compound  space group  system  theory  remark  result
Nb2PB  P6_3/mmc, no. 194  -  DFT-PBEsol  -  density 6.838 g/cm³; mean distance to the nearest neighbour 2.341 Å; lattice constant a 3.310 Å; lattice constant c 11.65 Å; mean distance from B to its 6 nearest neighbours 2.273 Å
Hf4AgHgN2  P-3m1, no. 164  2/2 SL  DFT-HSE06  -  density of states within about 0.4 eV of the Fermi level 0.320 states/eV per atom
CdHgZn4Se2Te4  C222, no. 21  2/2 SL  vdW-DF3-opt1  -  calculated band gap 0.00 eV
WV4Al  F-43m, no. 216  -  PBEsol+DMFT  -  calculated band gap 0.00 eV
Sc4CuAuZnAl  P3m1  3 + 3 superlattice  DFT-HSE06  -  density of states within about 0.4 eV of the Fermi level 0.506 states/eV per atom
Ca2Eu2As2O  Cmm2, no. 35  2/2 SL  PBEsol+U  -  largest spin moment on one atom 6.746 μB
HfWSi  Pnma, no. 62  -  r²SCAN+rVV10  -  density of states within about 0.4 eV of the Fermi level 0.369 states/eV per atom
MoRuSi  Pnma  -  r²SCAN+SOC  doubtful: it includes the strain energy of another functional's geometry  energy of formation -0.40 eV per atom